Calculated properties

Calculations on P-6m2 WN(10-12) on I-42d AgInS2(110) with r2SCAN+rVV10 yield a smallest cross-interface atomic separation of 2.29 Å and an interface dipole Δ of -0.07 eV. Calculations on Co2MnAl(110) on top of Cu3TaS4(110) with r2SCAN+rVV10 yield a smallest cross-interface atomic separation of 2.08 Å and an interface dipole Δ of -0.97 eV. With r2SCAN+rVV10, we obtain for SrRuO3(010) on top of BaMoO4(001) a smallest cross-interface atomic separation of 2.08 Å and an interface dipole Δ of 0.83 eV. With r2SCAN+rVV10, we obtain for Cu(100) on top of CaZnF4(001) a smallest cross-interface atomic separation of 2.18 Å and an interface dipole Δ of 0.45 eV.